Simulation summary

gaseous Si(SiCl3)Cl2⁻, singlet, anion of: dichloro(trichlorosilyl)silicon
functional: ωB97X-D3(BJ)
d(Si–Si): 2.365 angstrom
distance from central Si to ligand Cl: 2.179 angstrom
Cl-Si-Cl angle (at the central atom): 99 degrees
Cl-Si-Si angle (at the central atom): 91 degrees

the gas-phase reaction TiEt → Ti + Et
functional: CCSD(T)//PBE0-D3(BJ)
remark: a ground state's spin is unsure
bond dissociation energy at 298 K (as an enthalpy): 172.6 kJ mol⁻¹

a-SiO2 with an OH site density of 4.1 sites/nm², reaction O-H* + RuO4 → O-RuO3(OH)* at a full inhibitor layer of butyl(dimethylamino)dimethylsilane (bound by SiMe2(nBu)(NMe2) + H* → SiC6H15* + C2H7N; 2.1 per nm²), less one molecule per cell,, surface cell area 1.45 nm²
functional: HSE06-D3(BJ)//r2SCAN+rVV10
remark: not checked against measurements; one patch of a glass that a learned potential made; the slab has a lower form
TS energy relative to separated reactants: 1.15 eV
transition-state energy relative to the adsorbed state: 1.72 eV
change in transition-state energy on inhibition, inhibited minus uninhibited, most favourable site on each surface: 0.34 eV

clean tungsten (110) surface, tricarbonyl(trimethylenemethane)ruthenium adsorbed, surface cell area 1.13 nm²
functional: transition-state theory on rev-vdW-DF2//r2SCAN+rVV10
remark: this method missed its lab check on desorption; the adsorbed molecule has a nearly broken bond
Arrhenius E_des for intact molecular desorption at 250 °C: 5.48 eV
log10 of the molecular desorption rate constant in s⁻¹ at 150 °C: -44.6
log10 of the molecular desorption rate constant in s⁻¹ at 250 °C: -32.0
log10 of the molecular desorption rate constant in s⁻¹ at 350 °C: -23.6
log10 of the molecular desorption rate constant in s⁻¹ at 450 °C: -17.5

zinc-blende GaP [F-43m], C on Ga's site, charge -1, C relaxed off the site, no free-carrier scattering, 1e20 defects/cm³
functional: PBEsol (partly with r2SCAN force constants) + T-matrix and Boltzmann transport
remark: the same calculation in r2SCAN missed its lab check on dopants that give free carriers; the defect's scattering is probably a little low; from a small supercell, whose images affect the defect strongly
mean phonon relaxation rate due to defect scattering at 0.5 THz: 0.031 ns⁻¹
mean phonon relaxation rate due to defect scattering at 1 THz: 0.61 ns⁻¹
mean phonon relaxation rate due to defect scattering at 1.5 THz: 4.9 ns⁻¹
mean phonon relaxation rate due to defect scattering at 2 THz: 38 ns⁻¹
mean phonon relaxation rate due to defect scattering at 3 THz: 72 ns⁻¹

O interstitial in an amorphous In-Zn mixed oxide (In:Zn = 2:1 by moles of metal), at a site where it rests at charge 0 as a peroxide ion, with O bonded to In at 2.22 Å, In at 2.25 Å, and O bonded to In at 2.22 Å, In at 2.31 Å, Zn at 2.40 Å, Fermi level at the conduction band minimum, against ½O2
functional: DD-PBE0
remark: a learned potential made the glass; not checked against measurements, and a related check on crystals missed; one site in one model
formation energy in charge state 0: 0.73 eV
formation energy in charge state -2: -0.99 eV

H loss from N(CH3)2* to give CH3NCH2* and H* on the Si-terminated (210) facet of HfSi (axis convention b < c < a)
functional: harmonic transition-state theory on optB88-vdW//rev-vdW-DF2
remark: the same calculation in rev-vdW-DF2 missed its lab check on barriers
log10(k_f/s⁻¹) at 200 °C: 3.4
log10(k_f/s⁻¹) at 300 °C: 4.9
log10(k_f/s⁻¹) at 400 °C: 6.0
log10 of the reverse reaction rate per site in s⁻¹ at unit coverages and 300 °C: 8.2

H2 adsorbed on Ru(0001) precovered with 1.3 cymene per nm², 1.59 nm² cell, cymene: p-cymene
functional: RPBE//rev-vdW-DF2
remark: the same calculation in rev-vdW-DF2 missed its lab check on clean surfaces; an adsorbed state may be short-lived
E_ads (negative if bound): -0.16 eV

CH2-bridged OSG (SiCOH) with CH2 at 25% of the bridging sites (modeled as Si32C16O48H32), one HCl molecule, diffusion bottleneck in a single cell, its center 2.03 Å from the closest atom of the guest-free glass, closest contact d(H–O) = 1.89 Å
functional: r2SCAN on r2SCAN+rVV10 geometries
remark: not checked against measurements; the glass is a bond-switching model; what the saddle joins is unconfirmed; the barrier is only a lower bound for its path
overall permeation barrier along the optimal minimum-energy path (MEP) through the glass, referenced to the isolated gas species: 0.49 eV
diffusion barrier (highest point on the lowest-barrier path through the glass, relative to the lowest-energy site): 0.78 eV

(Zn, Ti) co-doped layered hexagonal AlN with 12.5% Zn and 12.5% Ti on the cation sites, layers held flat, unstressed, disorder represented by a single Al36Zn6Ti6N48 quasirandom cell
functional: r2SCAN meta-GGA
remark: not checked against measurements
unit-cell dimension a: 3.333 angstrom
c-axis lattice constant: 4.227 angstrom

surface reaction RhH(PF3)4_ads → RhH(PF3)3_ads + PF3_ads over Rh(111)
functional: RPBE//rev-vdW-DF2
remark: this method puts whole depositions too far uphill; an adsorbed state has a lower form, perhaps behind a barrier
ΔE_rxn (species adsorbed separately): -3.01 eV

bare Mo(110), reaction RuCp2 → Ru(C5H5)* + C5H5* (RuCp2 = bis(cyclopentadienyl)ruthenium), 1.12 nm² cell
functional: rev-vdW-DF2//r2SCAN+rVV10
remark: not checked against measurements
ΔE_r for forming the adsorbed products from the non-interacting reactants: -4.10 eV

HF2⁻-induced rupture of the Si–H bond of SiF3-H in aqueous media, microsolvated by 3 extra waters, 1 mol/L etchant, associative route
functional: LC-ωPBE-D3(BJ)/SMD//B3LYP-D4
remark: this method missed its lab check
Gibbs energy change ΔG for forming the prereaction complex from the separated reactants at 25 °C: 32.9 kJ mol⁻¹
relative Gibbs energy of intermediate 1 (adduct, 25 °C, separated reactants = 0): -18.2 kJ mol⁻¹
G_rel of TS2 (Si–F forming, 2 × H transfer, 25 °C, zero at isolated reactants): 2.6 kJ mol⁻¹
ΔG(IM2) relative to isolated reactants (adduct, T = 25 °C): -7.9 kJ mol⁻¹
Gibbs energy of the third transition state relative to the separated reactants (Si-H breaks and H transfer, 25 °C): 7.8 kJ/mol
ΔG_PC relative to isolated reactants (T = 25 °C): -129.4 kJ mol⁻¹

an adlayer of CH3C on Ni(111), 0.85 nm² cell
functional: r2SCAN+rVV10//rev-vdW-DF2
remark: not checked against measurements
E_f per adsorbate at 1.2 nm⁻² (average, referenced to CH4(g) and H2(g)): 1.57 eV
E_f per adsorbate at 3.5 nm⁻² (average, referenced to CH4(g) and H2(g)): 1.54 eV
E_f per adsorbate at 5.9 nm⁻² (average, referenced to CH4(g) and H2(g)): 1.53 eV
E_f per adsorbate at 7.1 nm⁻² (average, referenced to CH4(g) and H2(g)): 1.56 eV
E_f per adsorbate at 8.3 nm⁻² (average, referenced to CH4(g) and H2(g)): 1.61 eV
E_f per adsorbate at 9.4 nm⁻² (average, referenced to CH4(g) and H2(g)): 1.76 eV

alpha-Al2O3, N substitutional on O, charge 0, spin 1/2, about C2 symmetry, nucleus: Al with 6 O at 1.85 to 2.02 Å, 4.69 Å from the atom with the most spin, mean of 2 alike
functional: PBEsol on HSE06 geometries
remark: the isotropic part lacks core polarization
²⁷Al isotropic hyperfine coupling constant: 3.92 MHz
axial hyperfine coupling constant b of ²⁷Al with A∥ = a + 2b: 0.91 MHz

monoclinic HfZrO4 [Pc, no. 7], vacant O site, polar orthorhombic phase, Hf and Zr in alternate (001) planes, charge -1, spin 1/2, on the O site with 2 Hf and 2 Zr at a mean 2.19 Å, about C1 symmetry, nucleus: Zr with 6 O at 2.10 to 2.26 Å, 3.33 Å from the atom with the most spin
functional: HSE06 hybrid DFT
remark: not checked against measurements
quadrupole interaction constant eQV_zz/h for zirconium-91: -35.2 MHz
EFG asymmetry parameter η: 0.37

isolated slab with 6 metal-atom layers built from bulk ferroelectric Pca21 HfO2 in the (001) orientation, polar axis c, in-plane lattice relaxed, with areas as cut, with 1 × (OH⁻ added on the positive face and H⁺ added on the negative face) per 26 Å² cell
functional: one-shot HSE06 on r2SCAN+rVV10 orbitals and geometries
remark: not checked against measurements; rough, as the bare film leaves this phase
formation energy per pair of surface charges from the clean film and H2O (negative when energetically favoured): 0.300 eV

Cd3In [Pm-3m]
functional: r2SCAN meta-GGA
remark: not checked against measurements; the lattice has imaginary phonons at 295 K in one or more functionals
closed electron pockets, proportion of FS area: 77 %
open-sheet share of the Fermi surface area: 20 %
closed hole pocket share of the Fermi surface area: 3 %

NH2O⁻ attack on SiH(SiH3)2-H (a cluster representing silicon) with Si–H cleavage in water, microsolvated by 3 extra waters, 1 mol/L etchant, associative route
functional: ωB97M-V/C-PCM//B3LYP-D4
remark: this method missed its lab check
effective activation Gibbs energy at 25 °C (maximum rise above the lowest preceding minimum, reactants included): 67.5 kJ mol⁻¹
log10(k_Eyring/s⁻¹) per bond at 25 °C with 1 mol/L etchant: 1.0

hexagonal SrPtAs [P63/mmc, no. 194], relaxed using the r2SCAN functional
functional: HSE06 hybrid DFT
Fermi velocity averaged over the Fermi surface: 8.30 ×10⁵ m/s

alpha-WB [I41/amd, no. 141], relaxed using the r2SCAN functional
functional: r2SCAN + Boltzmann transport with a constant mean free path
remark: this method missed its lab check
apparent carrier density 1/(e·abs(⟨R_H⟩)) at 295 K: 5.99 ×10²² cm⁻³
μ_H/λ at 295 K (mean free path λ in nm): 0.994 cm²/Vs

grain boundary diffusion of Si along the Σ5 (210)[001] symmetric tilt grain boundary in fcc Cu
functional: r2SCAN meta-GGA
remark: this method missed its lab check
E_m of the substitutional Si–Cu vacancy pair along [001]: 0.65 eV
E_m of the substitutional Si–Cu vacancy pair along [1-20]: 0.72 eV
E_m of the Si interstitial/interstitialcy along [001]: 0.66 eV
E_m of the Si interstitial/interstitialcy along [1-20]: 1.16 eV

orthorhombic TiSi2 [Cmcm, no. 63], free-standing 0.55 nm diameter [100] nanowire, modeled as a periodic Ti2Si4 cell of 6 atoms
functional: r2SCAN meta-GGA
remark: magnetic here, unlike the bulk, perhaps spuriously
mean bond-length relaxation (d_relaxed − d_ideal)/d_ideal from the ideal cut: -4.4 %
max. NW cross-sectional width (nucleus to nucleus): 3.8 angstrom

InGaZnO4 [P2/m], Fe on Ga's site, with its cations ordered, net spin 4 μB at charge +1 and 5 μB at charge 0
functional: HISS
configuration-coordinate difference ΔQ between the q = +1 and q = 0 equilibrium geometries: 2.00 amu^½ Å
peak atomic displacement for the +1/0 charge-state pair: 0.20 angstrom